We ran PBEsol on Ru diffusion along the Σ7 (321)[-111] symmetric tilt grain boundary in fcc Rh (remark: the same calculation in r2SCAN missed its lab check; may depend on the cell's width; not relaxed in its magnetic state) and found that its activation energy in the easiest direction minus the bulk value is -2.25 eV and its Q_gb,min − Q_bulk + E_seg is -2.28 eV.